Cs1 F5 Fr1 Mn1 (No. 47) was studied in PBEsol (remark: doubtful), where its harmonic mean of the directional hole effective masses equals 2.141 mₑ.

Within SG4, O12 Sn3 Sr1 Ti4 (No. 38) (remark: doubtful) is found to have a harmonic mean of the directional hole effective masses of 0.825 mₑ.

Within r2SCAN+rVV10, C10H8N2 (P21/c) (at 4.5 GPa) is found to have a harmonic mean of the directional hole effective masses of 2.162 mₑ.

Within HSE06, La1 Nb1 O6 Zr1 (No. 163) (remark: doubtful) is found to have a harmonic mean of the directional hole effective masses of 1.780 mₑ.

SrS3 (Aea2) (+2.4% biaxial strain in the (001) plane) was studied in GLLB-SC, where its harmonic mean of the directional hole effective masses equals 0.874 mₑ.

Within r²SCAN, Br1 I2 Pb1 Tl1 (No. 47) (pressure: 2 GPa) is found to have a harmonic mean of the directional hole effective masses of 0.296 mₑ.

Cd1 Mg2 O4 Sn1 (No. 25) was studied in r²SCAN, where its harmonic mean of the directional hole effective masses equals 2.210 mₑ.

Within r²SCAN, Mg2 Ni1 O4 (No. 65) (same cell size and shape as Mg2PdO4) (remark: doubtful) is found to have a harmonic mean of the directional hole effective masses of 4.643 mₑ.

Ca1 Ge2 Mg1 P4 (No. 82) was studied in r²SCAN, where its harmonic mean of the directional hole effective masses equals 0.403 mₑ.

potassium hexabromotellurate (No. 87) was studied in r²SCAN (remark: doubtful), where its harmonic mean of the directional hole effective masses equals 1.976 mₑ.

chalcopyrite magnesium silicon nitride (+2.4% equibiaxial strain in (001)) was studied in LAK (remark: doubtful), where its harmonic mean of the directional hole effective masses equals 1.475 mₑ.

Within r²SCAN, C7H11NO5 (No. 2) (+2% strain along [010], no Poisson relaxation) (remark: doubtful) is found to have a harmonic mean of the directional hole effective masses of 6.820 mₑ.

CF-type monocalcium aluminate was studied in r²SCAN, where its harmonic mean of the directional hole effective masses equals 1.369 mₑ.

AuAs3O6 (P2/m) was studied in r²SCAN (remark: doubtful: the gap is so narrow that the bands may be inverted), where its harmonic mean of the directional hole effective masses equals 1.482 mₑ.

Within r2SCAN+D3(BJ), C6H6BrN (No. 11) (remark: doubtful) is found to have a harmonic mean of the directional hole effective masses of 5.312 mₑ.

Be3 Hg1 S4 (No. 215) was studied in r²SCAN, where its harmonic mean of the directional hole effective masses equals 0.534 mₑ, its shear modulus (VRH average) equals 40.78 GPa, its Young's modulus (Voigt–Reuss–Hill average) equals 105.6 GPa, its single-crystal elastic constant C11 equals 128.1 GPa and its single-crystal elastic constant C12 equals 64.48 GPa.

Within PBEsol, Cd2 Hg1 Mg3 Se6 (No. 156) (pressure: 4 GPa) is found to have a harmonic mean of the directional hole effective masses of 0.320 mₑ.

Rb3TcO4 (I-42m) (+2% uniaxial strain along [100]) was studied in PBEsol (remark: doubtful), where its harmonic mean of the directional hole effective masses equals 4.761 mₑ.

carbon disulfide (No. 64) (pressure: 0.5 GPa) was studied in MS1, where its harmonic mean of the directional hole effective masses equals 1.413 mₑ.

Ba1 O6 Sb1 Sc1 Sr1 (No. 146) (same cell size and shape as BaSrScBiO6) was studied in AK13 (remark: doubtful), where its harmonic mean of the directional hole effective masses equals 1.704 mₑ.

SiC (P3m1) (-1% biaxial strain in the (11-20) plane) was studied in PBEsol, where its harmonic mean of the directional hole effective masses equals 0.578 mₑ, its E_strained − E_unstrained equals 3.637 meV atom⁻¹ and its direction-averaged in-plane stress σ_ip (positive for tension) equals -5.683 GPa. In the lab, unstrained SiC (α, hexagonal, P63mc) shows a hole mass of 1 m_e.

Within HLE16, Ca3PClBr2 (P4/mmm) is found to have a harmonic mean of the directional hole effective masses of 0.620 mₑ.

Within r2SCAN+D3(BJ), C28H10F8S4 (No. 14) (remark: doubtful) is found to have a harmonic mean of the directional hole effective masses of 2.012 mₑ.

Within PBEsol, Mg3Cd2ZnSe6 (P-4m2) is found to have a harmonic mean of the directional hole effective masses of 0.345 mₑ.